crystal; case; functional; remark; core-level Zn 2p binding-energy shift (relative to its element's mean in the defect-free film) [eV]
amorphous oxide of Ga and Zn in the atomic ratio 1:5; "Zn atom (neighbours O at 1.91, 2.02 and 2.03 Å; H at 1.70 Å; nearest metal Zn at 2.79 Å; 1.7 Å from the defect) at an O vacancy holding two H (charge 0; as two H on metals; the missing O was bonded to 1 Ga and 3 Zn; nearest metals Ga at 1.8 Å, Zn at 2.0 Å, Zn at 2.7 Å, Zn at 2.8 Å and Zn at 3.1 Å)"; r²SCAN ΔSCF; "not checked against measurements; a learned potential made the glass"; 0.11
amorphous In-Ga-Zn oxide (In:Ga:Zn = 3:2:1); "Zn atom (neighbours O at 1.94, 2.00 and 2.09 Å; H at 1.53 Å; nearest metal Ga at 3.02 Å; 1.53 Å from the defect) at an O vacancy holding two H (charge 0; as two H on metals; the missing O was bonded to 1 In, 1 Ga and 1 Zn; nearest metals Ga at 1.8 Å, Zn at 1.9 Å, In at 2.2 Å, Ga at 3.2 Å and Ga at 3.5 Å)"; HSE06 ΔSCF on r²SCAN geometries; "not checked against measurements; a learned potential made the glass"; 0.11
a-InGaZnO (In:Ga:Zn = 1:4:1); "Zn atom (with a share of the trapped electrons; neighbours O at 2.02, 2.04 and 2.04 Å; nearest metal In at 2.57 Å; 2.3 Å from the defect) at interstitial H (charge -1; as a hydroxyl; nearest metals Zn at 2.3 Å, Ga at 2.3 Å, In at 2.5 Å, Ga at 2.8 Å and Ga at 3.0 Å)"; HSE06 ΔSCF on r²SCAN geometries; "not checked against measurements; a learned potential made the glass; metals trap two of the electrons, and in HSE06 such forms are almost never as stable as charge +1; without the cell's charged background, about 0.2 eV higher per unit of positive charge"; 0.02
amorphous oxide of Ga and Zn in the atomic ratio 1:1; "Zn atom (neighbours O at 1.86, 1.92, 2.05 and 2.28 Å; nearest metal Ga at 2.73 Å; 1.53 Å from the defect) at an O vacancy (charge +2; the missing O was bonded to 2 Ga and 1 Zn; nearest metals Zn at 1.5 Å, Ga at 2.1 Å, Ga at 2.9 Å, Zn at 3.1 Å and Ga at 3.3 Å)"; LAK ΔSCF on r²SCAN geometries; "not checked against measurements; a learned potential made the glass; includes a lasting rearrangement of the glass; without the cell's charged background, about 0.2 eV higher per unit of positive charge"; 0.56